We ran PET-OMAD-S (machine-learned potential) on CaAl2S4 (I422) (-1.6% uniaxial strain along [100]) and found that its strain energy Es is 0.805 meV/atom and its uniaxial stress σ (positive in tension) is -0.761 GPa.
When Mg4Sn3S7 (#44) is calculated with r²SCAN, the cell volume per atom is 21.0 Å3/atom.
We ran HSE on MgZn2HgSe4 (I-4) and found that its cell volume per atom is 25.4 Å3/atom.
We ran GGA-PBEsol on HfTiAg3 (P4mm) (on the lattice of HfTiCu3) and found that its magnetic moment per atom is 0.04 μB per atom.
We ran r²SCAN on AcRuCoO6 (P312) (-1% biaxial strain in the (10-10) plane) and found that its density of states N(E) averaged over approximately EF ± 0.2 eV is 0.381 states/eV per atom, its DOS spin polarization near EF is 99.99 %, its largest atomic spin magnetic moment is 1.655 μB, its strain energy Es is 1.839 meV/atom and its average in-plane stress (tensile positive) is -2.070 GPa.
When CsCl-type BaO (Pm-3m) is calculated with r²SCAN (remark: doubtful), the direction-averaged hole mass mh (harmonic mean) is 0.939 m₀.
When LiLa2RuO6 (P21/c) (+2% uniaxial strain along [100]) is calculated with GGA-PBEsol, the magnetic moment per atom is 0.30 μB per atom.
We ran r2SCAN+rVV10 on Cd3STe2 (#44) (-3% equibiaxial strain in (001), other strain components zero) and found that its strain energy Es is 20.83 meV/atom and its average in-plane stress (tensile positive) is -3.562 GPa.
We ran r²SCAN on ZrTiNi2Au2Al2 (P3m1) and found that its cell volume per atom is 15.8 Å3/atom.
When La2Pt8P (#38) is calculated with PET-OMAD-S (machine-learned potential), the cell volume per atom is 18.3 Å3/atom.
We ran GGA-PBEsol on Co8NiAg (P3m1) (+1% biaxial strain in the (11-20) plane) and found that its calculated electronic band gap is 0.00 eV.
When Cu4ZnCdSn2S8 (#5) is calculated with GGA-PBEsol (remark: doubtful: the gap is so narrow that the bands may be crossed or inverted), the calculated electronic band gap is 0.03 eV.